First-principles data

## WMo3S8 (P-6m2)
rev-vdW-DF2 results
electron band mass: 0.62 m₀